r2SCAN+rVV10 gives an unsupported 8-cation-layer Hf₀.₅Zr₀.₅O₂ (101) slab cleaved from the tetragonal P42/nmc phase (Miller indices referred to a 3.6 × 3.6 × 5.2 Å cell, alternating Hf and Zr planes, 4 O each replaced by 2 F per surface per 45 Å² cell) (remark: not checked against measurements; it may have no barrier to the lower form; only metastable) a surface energy (mean of both faces, relative to the crystal and free HF and H2O at 0 K) of -1.0 J/m², an energy relative to the bulk monoclinic (P21/c) phase and free HF and H2O at 0 K of -81.1 meV per cation, an energy above the lowest structure found for this film of 36 meV per cation, a magnitude of the difference between its faces' vacuum levels of 0.10 eV and a change in ionisation energy from the bare film (from the bulk band edge, mean of both faces) of 0.66 eV.